Simulation summary

Crystal, Space group, System, Functional, Remark, 0 K emission peak width (FWHM) for capture of a VBM hole by the -2 charge state [eV]
β-Si3N4, P63/m, "Ir on Si's site, net spin 2 μB at charge -1 and 1 μB at charge -2", HISS, the spin is unsure; such values missed their lab check, 0.49
4H-silicon carbide, P63mc, "Cr_{Si}, on the quasi-cubic site of Si, net spin 3 μB at charge -1 and 4 μB at charge -2", HISS, such values missed their lab check, 0.43